Crystal	Symmetry	Case	Theory	Remark	Result
LuxSc1−xVO4 (x = 0.5)	I4_1/amd	random substitutional alloy	r2SCAN	-	mixing energy 4.6 meV atom⁻¹; alloy interaction parameter 0.111 eV per shared site; volumetric mass density 5.09 g cm⁻³; excess volume relative to Vegard's law 0.1 %
γ-dicalcium silicate	-	F at the O position (FO), 4c site (0.04, 0.25, 0.7), most favorable growth conditions for this defect	r2SCAN with HSE06 band edges	-	ΔE_f(q = +1) with the Fermi energy at the VBM -2.69 eV; ΔE_f(q = 0) with the Fermi energy at the VBM 1.84 eV; ΔE_f(q = -1) with the Fermi energy at the VBM 6.15 eV
NbVF6(110)	P-1	F-terminated, with F and F beneath	r2SCAN+U	-	V magnetic moment (topmost sites, within atomic spheres) 2.22 μB; Nb magnetic moment (topmost sites, within atomic spheres) 0.46 μB
germanium	-	defect pair of a substitutional As dopant and a substitutional B dopant (AsGe–BGe)	HSE06	-	total magnetic moment in charge state 0 0 μB
Bi3SbO7	P-1	F at the O position (FO), Wyckoff 2i, at 0.47 0.38 0.18 in direct coordinates	r2SCAN with HSE06 band edges	-	(+/−) transition level above the valence band 2.92 eV; (+/−) transition level below the conduction band 0.61 eV
YAg2Si2	I4/mmm	isolated Hf impurity	r2SCAN	it replaces Y	enthalpy of solution at saturation 1.72 eV; relaxation volume ΔV_rel -8.3 Å³ per solute atom
Cu2CdSnTe1.5S2.5	I-42m	random alloy	HSE06	-	calculated band gap in the presence of spin-orbit coupling 0.78 eV; calculated bowing constant of the band gap 0.51 eV; E_g bowing b including spin-orbit effects 0.32 eV
foordite (tin niobate)	-	In at the Sn position (InSn), under the most favorable growth conditions for the defect	r2SCAN with HSE06 band edges	-	ΔE_f(q = +1) with the Fermi energy at the VBM 0.02 eV; ΔE_f(q = 0) with the Fermi energy at the VBM 1.01 eV; ΔE_f(q = -1) with the Fermi energy at the VBM 2.35 eV
SmScHgTl	F-43m	neutral Hg vacancy, Hg-rich	r2SCAN	-	ΔE_f 1.40 eV
LiAuSb	F-43m	(331) surface, ending in Sb over Au	r2SCAN	-	work function 4.98 eV
YBiSe3	P2_1/m	Y antisite on the Bi site (YBi), under the most favorable growth conditions for the defect	r2SCAN+rVV10 with HSE06 band edges	-	ΔE_f(q = +2) with the Fermi energy at the VBM 0.27 eV; ΔE_f(q = 0) with the Fermi energy at the VBM -0.06 eV
Tutton salt Cs2Fe(SO4)2·6H2O(010)	-	O-terminated, with OH beneath, from the bulk band edges	r2SCAN+U	-	VBM depth below vacuum 5.09 eV